Simulation summary

When the isolated neutral N–Tc diatomic system (lowest electronic state found, head-on collision, by centre-of-mass energy) is calculated with scalar-relativistic PBE0 (remark: not checked against measurements), the classical turning point at 1000 eV is 0.4209 Å and the classical turning point at 3000 eV is 0.2736 Å.
When an isolated pair of neutral Cu and Re atoms (lowest electronic state found, head-on collision, by centre-of-mass energy) is calculated with scalar-relativistic LDA (remark: not checked against measurements; lacks spin-orbit coupling, which matters here), the classical turning point at 1 eV is 1.797 Å, the classical turning point at 3 eV is 1.704 Å, the classical turning point at 10 eV is 1.532 Å, the classical turning point at 30 eV is 1.321 Å and the classical turning point at 100 eV is 1.076 Å.
We ran scalar-relativistic ωB97M-V on an isolated pair of neutral Se and Kr atoms (lowest electronic state found, head-on collision, by centre-of-mass energy) (remark: not checked against measurements) and found that its classical turning point at 1000 eV is 0.617 Å and its classical turning point at 3000 eV is 0.4311 Å.
When the isolated neutral Xe–W diatomic system (lowest electronic state found, head-on collision, by centre-of-mass energy) is calculated with scalar-relativistic LDA (remark: not checked against measurements; lacks spin-orbit coupling, which matters here), the classical turning point at 1 eV is 2.346 Å, the classical turning point at 3 eV is 2.107 Å, the classical turning point at 10 eV is 1.843 Å, the classical turning point at 30 eV is 1.582 Å and the classical turning point at 100 eV is 1.280 Å.
When the isolated neutral Mg–Rh diatomic system (lowest electronic state found, head-on collision, by centre-of-mass energy) is calculated with scalar-relativistic ωB97M-V (remark: not checked against measurements), the classical turning point at 1000 eV is 0.507 Å and the classical turning point at 3000 eV is 0.3375 Å.
When an isolated pair of neutral Kr and Te atoms (lowest electronic state found, head-on collision, by centre-of-mass energy) is calculated with scalar-relativistic Hartree-Fock (remark: not checked against measurements), the classical turning point at 1000 eV is 0.691 Å and the classical turning point at 3000 eV is 0.4838 Å.
When the isolated neutral Br–Hf diatomic system (lowest electronic state found, head-on collision, by centre-of-mass energy) is calculated with scalar-relativistic ωB97M-V (remark: not checked against measurements), the classical turning point at 300 eV is 0.914 Å, the classical turning point at 1000 eV is 0.675 Å and the classical turning point at 3000 eV is 0.4988 Å.
We ran scalar-relativistic r2SCAN on the isolated neutral Sr–Bi diatomic system (lowest electronic state found, head-on collision, by centre-of-mass energy) (remark: not checked against measurements; lacks spin-orbit coupling, which matters here) and found that its classical turning point at 1 eV is 2.374 Å, its classical turning point at 3 eV is 2.191 Å, its classical turning point at 10 eV is 1.912 Å, its classical turning point at 30 eV is 1.613 Å and its classical turning point at 100 eV is 1.280 Å.
We ran scalar-relativistic CCSD(T) on the isolated neutral N–As diatomic system (lowest electronic state found, head-on collision, by centre-of-mass energy) (remark: not checked against measurements) and found that its classical turning point at 1000 eV is 0.3884 Å and its classical turning point at 3000 eV is 0.2432 Å.
We ran scalar-relativistic PBE0 on the isolated neutral Sn–Te diatomic system (lowest electronic state found, head-on collision, by centre-of-mass energy) (remark: not checked against measurements) and found that its classical turning point at 1000 eV is 0.736 Å and its classical turning point at 3000 eV is 0.530 Å.
When the isolated neutral Rb–I diatomic system (lowest electronic state found, head-on collision, by centre-of-mass energy) is calculated with scalar-relativistic CCSD(T) (remark: not checked against measurements), the classical turning point at 1 eV is 2.283 Å, the classical turning point at 3 eV is 2.173 Å, the classical turning point at 10 eV is 1.938 Å, the classical turning point at 30 eV is 1.619 Å, the classical turning point at 100 eV is 1.263 Å and the classical turning point at 300 eV is 0.961 Å.
We ran scalar-relativistic r2SCAN on an isolated pair of neutral Cr and Sb atoms (lowest electronic state found, head-on collision, by centre-of-mass energy) (remark: not checked against measurements) and found that its classical turning point at 1000 eV is 0.612 Å and its classical turning point at 3000 eV is 0.4329 Å.
We ran scalar-relativistic r2SCAN on the isolated neutral B–La diatomic system (lowest electronic state found, head-on collision, by centre-of-mass energy) (remark: not checked against measurements) and found that its classical turning point at 300 eV is 0.627 Å, its classical turning point at 1000 eV is 0.414 Å and its classical turning point at 3000 eV is 0.2611 Å.
When an isolated pair of neutral Be and Pd atoms (lowest electronic state found, head-on collision, by centre-of-mass energy) is calculated with scalar-relativistic Hartree-Fock (remark: not checked against measurements), the classical turning point at 1000 eV is 0.358 Å and the classical turning point at 3000 eV is 0.2209 Å.
When the isolated neutral Br–Hg diatomic system (lowest electronic state found, head-on collision, by centre-of-mass energy) is calculated with scalar-relativistic CCSD(T) (remark: not checked against measurements), the classical turning point at 1000 eV is 0.705 Å and the classical turning point at 3000 eV is 0.515 Å.
We ran scalar-relativistic Hartree-Fock on the isolated neutral Sr–In diatomic system (lowest electronic state found, head-on collision, by centre-of-mass energy) (remark: not checked against measurements) and found that its classical turning point at 1 eV is 2.608 Å, its classical turning point at 3 eV is 2.297 Å, its classical turning point at 10 eV is 1.908 Å, its classical turning point at 30 eV is 1.557 Å, its classical turning point at 100 eV is 1.208 Å and its classical turning point at 300 eV is 0.936 Å.